r2SCAN meta-GGA gives Ba2Cu2Cd2S5 (space group C2/m) (-2% [001] uniaxial strain) an E_strained − E_unstrained of 1.957 meV/atom and a σ (uniaxial, tension positive) of -1.404 GPa.

GGA-PBEsol gives MgRuAl (space group Pmmm) a magnetization M of 0.06 μB per atom.

GGA-PBEsol gives CsAlC2S5O (space group P1) an arithmetic mean of the Voigt and Reuss shear moduli of 13.59 GPa, a Hill-averaged Young's modulus of 35.26 GPa, a highest Γ-point phonon frequency of the simulation cell of 1324 cm-1, an enthalpy of mixing ΔH_mix from the R-3 end members CsAlC2O6 and CsAlC2S6 of 36.32 meV/atom, a Poisson's ratio (Voigt–Reuss–Hill average) of 0.297 and a polycrystalline longitudinal elastic wave velocity vl of 4.102 km s⁻¹.

GGA-PBEsol predicts that InGa5P5Sb (space group P3m1) has a C44 of 33.61 GPa, a Poisson's ratio (Voigt–Reuss–Hill average) of 0.265, an empirical-model Hv of 5.969 GPa, a polycrystalline longitudinal elastic wave velocity vl of 5.188 km s⁻¹, a S-wave velocity of the polycrystalline material of 2.933 km s⁻¹ and a Debye temperature ΘD from the average sound velocity of 345.1 K.

SevenNet-l3i5 (machine-learned potential) predicts that MgYPdRh (space group F-43m) has an arithmetic mean of the Voigt and Reuss shear moduli of 21.75 GPa, a Hill-averaged Young's modulus of 60.94 GPa, a C11 of 122.3 GPa, a C12 of 92.17 GPa, a C44 of 27.82 GPa and a Poisson's ratio (Voigt–Reuss–Hill average) of 0.401.

r2SCAN meta-GGA gives Mn6N (space group P-31m) (+0.8% (0001) biaxial strain) a min. optical phonon freq. at Γ (imag. as negative) of 175.8 cm-1.

DFT-LDA predicts that calcium metatantalate (CaTa2O6) (space group P-31m) has a compression modulus of 123 GPa.

HSE06 hybrid DFT predicts that Rb2ScGaBr6 (space group R-3) (remark: doubtful) has an electron effective mass m* of 0.88 m0.